Simulation summary

DFT-HSE06 run on Ga2PAs (space group F-43m) (remark: doubtful: it includes the strain energy of another functional's geometry) finished: relative energy vs. P-4m2 ordering = 1.555 meV per atom